Simulation summary

Formula & Symmetry & Functional & Remark & E$_{surf}$ [J m⁻²] \\
\hline
LiCdAl$_{3}$As$_{4}$ (221) & P$\bar{4}$3m & r²SCAN & may be polar & 0.92 \\